Calculated properties

Q: What does r2SCAN give for LiScP2O7 (lithium scandium pyrophosphate) [P2_1]?
A: The average partial charge on lithium by Bader partitioning is 0.92 e, the average partial charge on scandium by Bader partitioning is 2.21 e, the average partial charge on phosphorus by Bader partitioning is 3.89 e and the average partial charge on oxygen by Bader partitioning is -1.56 e.

Q: What does r2SCAN give for Ho2OSeF2 [P6_3/m]?
A: The average partial charge on holmium by Bader partitioning is 2.18 e, the average partial charge on oxygen by Bader partitioning is -1.39 e, the average partial charge on selenium by Bader partitioning is -1.32 e and the average partial charge on fluorine by Bader partitioning is -0.82 e.

Task: estimate the r2SCAN result for Na4WO2N2 [P-1].
Answer: average partial charge on sodium by Bader partitioning 0.86 e, average partial charge on tungsten by Bader partitioning 2.49 e, average partial charge on oxygen by Bader partitioning -1.34 e and average partial charge on nitrogen by Bader partitioning -1.62 e

Task: estimate the r2SCAN+rVV10 result for BaSr2Te3 [P-3m1].
Answer: average partial charge on barium by Bader partitioning 1.40 e, average partial charge on strontium by Bader partitioning 1.49 e and average partial charge on tellurium by Bader partitioning -1.46 e

Task: estimate the r2SCAN result for LaRhF7 [P2_1/c].
Answer: average partial charge on lanthanum by Bader partitioning 2.43 e, average partial charge on rhodium by Bader partitioning 2.08 e and average partial charge on fluorine by Bader partitioning -0.64 e

Q: What does r2SCAN+rVV10 give for Ag4Te3 [Fd-3m]?
A: The average partial charge on silver by Bader partitioning is 0.16 e and the average partial charge on tellurium by Bader partitioning is -0.22 e.

Task: estimate the r2SCAN+rVV10 result for Sr2NpSe4 [Pbam].
Answer: average partial charge on strontium by Bader partitioning 1.52 e, average partial charge on neptunium by Bader partitioning 1.93 e and average partial charge on selenium by Bader partitioning -1.24 e

Q: What does r2SCAN+rVV10 give for TaOBrCl2 [C2/m]?
A: The average partial charge on tantalum by Bader partitioning is 2.71 e, the average partial charge on oxygen by Bader partitioning is -1.17 e, the average partial charge on bromine by Bader partitioning is -0.43 e and the average partial charge on chlorine by Bader partitioning is -0.56 e.

Task: estimate the r2SCAN+U result for K4Fe3F12 [C2/m].
Answer: average partial charge on potassium by Bader partitioning 0.90 e, average partial charge on iron by Bader partitioning 1.95 e and average partial charge on fluorine by Bader partitioning -0.79 e

Task: estimate the r2SCAN result for BaGa3 [P6_3/mmc].
Answer: average partial charge on barium by Bader partitioning 1.22 e and average partial charge on gallium by Bader partitioning -0.41 e

Q: What does r2SCAN+rVV10 give for Sr5YSe6 [C2/m]?
A: The average partial charge on strontium by Bader partitioning is 1.46 e, the average partial charge on yttrium by Bader partitioning is 1.89 e and the average partial charge on selenium by Bader partitioning is -1.53 e.

Q: What does r2SCAN give for TaNbAu4 [Cmmm]?
A: The average partial charge on tantalum by Bader partitioning is 1.24 e, the average partial charge on niobium by Bader partitioning is 1.12 e and the average partial charge on gold by Bader partitioning is -0.59 e.